Computed values

[DFT-PBE] LiBS2O8 (space group C2): enthalpy of formation = -1.61 eV/atom
[DFT-r2SCAN] Eu2RhSi3 (space group Pmm2): net magnetization = 0.01 Bohr magnetons per atom
[r2SCANh] layered LiVO2: mean atomic volume = 8.8 A^3/atom
[DFT-r2SCAN] ScNiGa (space group Pnma): G-modulus = 31 GPa, modulus of elasticity = 87 GPa
[DFT-r2SCAN] FeRuO4 (space group Cmmm): ρ = 5.91 g/cm³, E_hull (compound itself excluded from the hull) = -30 meV per atom, crystal binding energy relative to isolated atoms = 5.06 eV/atom, DOS at EF = 0.13 per eV per atom
[DFT-HSE06] RbSrBr3 (space group Cmcm): calculated smallest direct gap = 5.68 eV
[DFT-r2SCAN] NaBF4 (space group P212121): enthalpy of formation = -3.17 eV/atom [observed: NaBF4 (Cmcm): formation enthalpy -1844.7 kJ/mol (298 K)]
[DFT-r2SCAN] CdMnS2 (space group Pna21): enthalpy of formation = -0.96 eV/atom